* Co2Pd3Pt5Cu6 (space group P1): DFT-r2SCAN crystallographic density D_x 13.94 g/cm³, average nearest-neighbor distance 2.524 Å, unit-cell parameter a 4.773 Å, lattice parameter b 5.467 Å, c 8.861 Å, Pd–neighbour distance averaged over the 12 closest atoms 2.740 Å
* Cu2GaAlTe4 (space group I-42m), neutral Va_Al, 32-atom cell, from the pure elements: MACE-MPA-0 (machine-learned potential) ΔE_f 1.8 eV
* Sc2CoAl3 (space group P63/mmc), (10-10) slab, 9.1 Å film: DFT-r2SCAN near-Fermi-level density of states (DOS, window half-width ≈ 0.2 eV) 0.641 states/eV per atom
* HfV2O6 (space group C2/m), Al substituting for V, 1 in 6: PBEsol+DMFT largest lasting magnetic moment of any d shell in the paramagnetic regime 1.002 Bohr magnetons, largest instantaneous d-shell moment m_inst 1.600 Bohr magnetons
* Cd5ZnSeTe5 (space group Cm), neutral Se interstitial, 36-atom cell: DFT-PBEsol calculated maximum gap around the Fermi energy 0.736 eV, calculated E_gap (HOMO-LUMO) 0.736 eV
* La6Rh2CoAu (space group R3): DFT-r2SCAN near-Fermi-level density of states (DOS, window half-width ≈ 0.4 eV) 0.813 states/eV per atom
* CdGaSbTe (space group R3m), (11-20) slab, 6.6 Å film: DFT-r2SCAN electron affinity 4.4 eV
* changchengite (IrBiS): PET-OMAD-S (machine-learned potential) V/N 19 Å^3/atom
* Hf3Pd2NiGaAl2 (space group Amm2): DFT-r2SCAN near-Fermi-level density of states (DOS, window half-width ≈ 0.2 eV) 0.289 states/eV per atom
* Ni2In3 (space group P-3m1), Mg_Ni, 1 in 12: DFT-r2SCAN energy of substitution 0.8 eV
* Pt3Zn2, (0001)-oriented film, about 11 Å thick ({111} on the underlying cubic axes), with Ir for the outermost Pt: WC calculated E_gap 0.0 eV
* InZnVF6 (space group P312): DFT-PBEsol E_f -2.4 eV/atom
* Sr2TiO3F2 (space group P4/nmm): SevenNet-l3i5 (machine-learned potential) softest optical mode frequency at q = 0 (negative if unstable) 44.42 cm⁻¹
* TaIrO4 (space group C2/m): MS0 hole effective mass (harmonic mean over directions) 0.624 m_0
* BaPdGa (space group P213), (1 1 0) slab, 9.6 Å film: DFT-HSE06 calculated E_gap 0.0 eV
* wurtzite-derived zinc titanium nitride, (0 1 0) slab, 9.7 Å film: DFT-HSE06 electron affinity 2.1 eV
* VTaO4 (space group P21/c): DFT-r2SCAN E_f -2.9 eV/atom
* AlB2-type chromium diboride (space group P6/mmm), (11-20) slab, 7.4 Å film: BLYP (remark: doubtful: it includes the strain energy of another functional's geometry) surface energy σ 1.6 J m-2
* YCu3P2 (space group P-3m1), (11-20) slab, 7.9 Å film: DFT-HSE06 (remark: doubtful) calculated E_gap 0.2 eV
* TiCu5In2 (space group P4/mmm): DFT-r2SCAN near-Fermi-level density of states (DOS, window half-width ≈ 0.4 eV) 0.410 states/eV per atom
* Nb5Mo4Fe (space group P4/mmm), (1 1 0) slab, 9.0 Å film: DFT-r2SCAN spin polarisation near the Fermi level 4.33 %, highest spin magnetic moment among all atomic sites 2.092 Bohr magnetons
* Hf6CuZn5 (space group Immm): DFT-HSE06 (remark: doubtful: it includes the strain energy of another functional's geometry) E_f -0.2 eV/atom
* Nb4AlC2As (space group P-6m2), neutral Al_As, 32-atom cell: vdW-DF3-opt1 near-Fermi-level density of states (DOS, window half-width ≈ 0.4 eV) 0.377 states/eV per atom
* ordered Bi2Se0.5Te2.5 (space group C2/m), (0 1 0) slab, 4.3 Å film: HSE12 valence band maximum below the vacuum level 5.3 eV
* Sc2Cu2Sn (space group Cmmm), (110) surface, 11.8 Å film: DFT (LDA) work function 3.6 eV
* MgAl2O4 (space group I41/amd), Se substituting for Al, 1 in 8: DFT-HSE06 unit-cell parameter a 5.746 Å, c 8.334 Å, mean dopant-site bond length (CN = 6) 2.158 Å, volume change per atom 4.305 %
* Sr2Zr3O8 (space group C2/m): DFT-HSE06 V/N 15 Å^3/atom
* TaPd2 (space group Immm), Pt_Pd, 1 in 18: DFT-r2SCAN unit-cell parameter a 2.878 Å, lattice parameter b 3.840 Å, c 8.444 Å, mean dopant-site bond length (CN = 12) 2.807 Å, volume change per atom 0.123 %
* CsNa2F3 (space group Immm), (0 1 0) slab, 9.1 Å film: DFT-r2SCAN electron affinity 0.6 eV
* tungsten dinitride (space group P6422), (10-11) slab, 11.9 Å film: HISS+SOC calculated lowest direct band-gap energy E_dir 0.863 eV
* indium(III) telluride (space group C2/m), 2D slab, 1 layer: HSE06+D3 calculated E_gap 1.4 eV; vs expt.: bulk In2Te3 (α, F-43m): band gap 1.12 eV (thermal gap, Hall effect)
* NaCl-type strontium oxide, Si_O, 1 in 16: DFT-r2SCAN total spin magnetic moment of the cell 1.996 Bohr magnetons, highest spin magnetic moment among all atomic sites 0.488 Bohr magnetons